| crystal | functional | total-energy change for the migration step [eV] | activation energy for migration [eV] |
|---|---|---|---|
| O–Si(IV)–O migration pathway of lithium at the interface between Si(001) and SiO$_{2}$ for charge state +1 (structure B strained by -1.5%, around site 21, Si–O–Si bridges of 150° and 141°) | PET-MAD (a learned potential) | -0.619 | 0.143 |
| atom of sulfur moving across linkage 21 (Si²⁺-O-Si⁴⁺, bond angle of 150 degrees) at the -1.5%-strained model B interface between Si(001) and SiO$_{2}$ | r2SCAN (VASP, on a learned potential's structure, mesh: 2) | 0.177 | 0.756 |
| Ge(Si3+ site)-O-Si4+ migration step of Ga in Si(111)/SiO$_{2}$ interface structure A (across #40, Si-O-Si = 159 deg) | r2SCAN (CP2K, on a learned potential's structure, spin orbit: False) | 0.846 | 0.846 |
| Tl jump along the O-Si⁴⁺-O unit at site 30, with Si-O-Si angles of 161° and 154°, in model A of the Si(001)/SiO$_{2}$ interface strained by +5.0% | r2SCAN (VASP, on a learned potential's structure, mesh: 2) | 0.116 | 0.264 |
| P migration along Si³⁺–O–Si⁴⁺ in model C of the Si(110)/SiO$_{2}$ interface (across site 5, Si–O–Si bond angle 132°) | PET-MAD (a learned potential) | 0.355 | 1.81 |
| H hopping along NH(for O)-Sc(for Si⁴⁺)-O in amorphous SiO2, model A (around 12: Si-O-Si 123° and 154°) at +5.0% strain | PET-MAD (a learned potential) | 1.54 | 1.59 |
| Ge hopping along Si¹⁺-O-C(for Si²⁺) at a Si(110)/SiO2 interface, model A (across 10: Si-O-Si 139°) | PET-MAD (a learned potential) | -1.46 | 1.20 |
| Ge hopping along Si²⁺-O-Si²⁺ at a rough Si(001)/SiO2 interface (across 13: Si-O-Si 141°) | PET-MAD (a learned potential) | -0.0487 | 0.201 |
| C migration along the Si⁰-Si³⁺-O path at the Si(110)/SiO$_{2}$ interface (model H, entry 38, Si-Si bond length 2.33 Å, Si-O-Si angle 137°) | PET-MAD (a learned potential) | 4.46 | 4.49 |
| nitrogen transfer across the O–Si(IV)–O unit at the Si(111)/SiO$_{2}$ boundary (model A, site 36, 159° and 132° Si–O–Si linkages) | PET-MAD (a learned potential) | 0.453 | 1.20 |
| Te hopping along Si³⁺-Si³⁺-SiH2(for O) at a Si(110)/SiO2 interface, model H (entry 10: Si-Si 2.32 Å, Si-O-Si 122°) | PET-MAD (a learned potential) | -0.868 | 2.12 |
| Ga hopping along NH(for O)-Sc(for Si⁴⁺)-O at a Si(110)/SiO2 interface, model C (around 1: Si-O-Si 123° and 144°) | PET-MAD (a learned potential) | -0.198 | 0.465 |